Calculated properties

| Formula | Case | Theory | Result |
|---|---|---|---|
| the gas-phase insertion SiH3N(CH3)2 + SiF2 → CH3N(CH3)SiH2SiHF2 | - | ωB97X-D3(BJ) | d(Si-H) for the reacting bond of reactant 1 1.49 angstrom; Mayer bond index for the Si-H bond that reacts in the first reactant 0.95; Hirshfeld charge of Si in the first reactant 0.34 e |
| exchange reaction SiH(CH₃)₃(g) + SiH₂Cl₂(g) → SiCl(CH₃)₃(g) + SiH₃Cl(g) | - | ωB97X-D3(BJ) | d(Si-H) for the reacting bond of reactant 1 1.49 angstrom; Mayer bond index for the Si-H bond that reacts in the first reactant 0.94; Hirshfeld charge of Si in the first reactant 0.36 e; length of the reacting Si–Cl bond in the second reactant 2.04 angstrom; Mayer bond index for the Si-Cl bond that reacts in the second reactant 1.18; Hirshfeld partial charge on the Si atom of the second reactant 0.35 e |
| second transition state in the aqueous oxidation of the Si-H bond of SiH-H on an edge of a ten-atom cage cut from silicon and capped with H, as on a (100) face (a cluster model of silicon) by peracetic acid | 3 further explicit waters, etchant at 1 mol/L, multistep oxidation; at this point: H-O forms, Si-H breaks, O-O breaks and H transfer | B3LYP-D4/C-PCM | Si–H(leaving group) distance 1.562 angstrom; magnitude of the imaginary wavenumber 582 1/cm |
| gaseous SiH2(SiMe3)⁻ | singlet, anion of: dihydrido(trimethylsilyl)silicon | ωB97X-D3(BJ) | distance from the silicon centre to a ligand hydrogen atom 1.539 angstrom; Si–Si interatomic distance 2.331 angstrom; H-Si-H angle (at the central atom) 96 degrees; H-Si-Si angle (at the central atom) 93 degrees |
| the second transition state in the aqueous cleavage of the Si-H bond of Si(SiH3)3-H (a cluster model of silicon) by HO2⁻ (keeping its O-O bond) | 3 further explicit waters, etchant at 1 mol/L, associative path; at this point: Si-H breaks and H transfer | B3LYP-D4/C-PCM | Si–H(leaving group) distance 1.975 angstrom; magnitude of the imaginary wavenumber 987 1/cm |
| transition state of the gas-phase reaction MoH2Cp2 + Si(OH)(OSiH3)3 → MoHCp2(OH) + SiH(OSiH3)3 | singlet path; second reactant: a molecular model of a lone silanol; surface modeled: silica | ωB97X-D3(BJ) | forming Si–H bond length 1.57 angstrom; Mayer bond order of the developing silicon–hydrogen bond 0.70 |
| second transition state in the aqueous cleavage of the Si-H bond of Si-H on the dimer of a nine-atom cage cut from Si(100) and capped with H (a cluster model of silicon) by HF2⁻ | 3 further explicit waters, etchant at 1 mol/L, associative path; at this point: Si-H breaks and H transfer | B3LYP-D4/C-PCM | Si–H(leaving group) distance 1.816 angstrom; magnitude of the imaginary wavenumber 397 1/cm |
| transition state of the gas-phase abstraction SiH(N(CH3)2)3 + OH → Si(N(CH3)2)3 + H2O | doublet pathway | ωB97X-D3(BJ) | distance between the Si and H atoms of the bond being broken 1.52 angstrom; MBO(Si–H) for the breaking bond 0.86; forming O–H bond length 1.74 angstrom; Mayer bond order of the developing oxygen–hydrogen bond 0.15 |